DFT results

ωB97M-V//r2SCAN+rVV10 run on amorphous SiO2 with 4.1 OH per nm², tetrakis(tert-butoxo)hafnium adsorbed on a full inhibitor layer of trimethoxy(propyl)silane (bound by Si(nPr)(OMe)3 + H* → SiC5H13O2* + CH4O; 2.8 per nm²), less one molecule per cell,, 1.45 nm² cell (remark: not checked against measurements; crowded by its periodic images; one patch of a glass that a learned potential made; the slab has a lower form) finished: molecular adsorption energy (negative if bound) = -1.14 eV